Computed values

With DFT (r2SCAN), we obtain for AsFe₄La₂N₂P (space group Amm2, No. 38) (remark: doubtful: the cell and its end members may not have kept one structure) a ΔE_mix vs. Cmcm LaFe₂PN and Cmcm LaFe₂AsN of -197.4 meV/atom.